Simulation summary

Within optPBE-vdW, a slab model of the (11-20) surface of GaAl3P3As (about 10 Å thick (on the ordered crystal's own axes), with Sb for the outermost As) is found to have an E_vac − E_VBM of 5.62 eV.

Within optB88-vdW, the (11-20) surface of SrZn2F6 [P-31m] (10.6 Å film) is found to have an E_vac − E_VBM of 8.08 eV.

An I_Cl center in a sheet of TlOCl (thallium(III) oxychloride) (1 in 8) was studied in DFT-PBEsol (remark: doubtful), where its E_vac − E_VBM equals 7.12 eV.

The (100) surface of ZnSe (zinc monoselenide) [P4_2/mnm] (10.3 Å film) was studied in DFT-HSE06, where its E_vac − E_VBM equals 6.40 eV. Measurements on ZnSe (F-43m) find an ionisation energy of 6.7 eV (approximate value).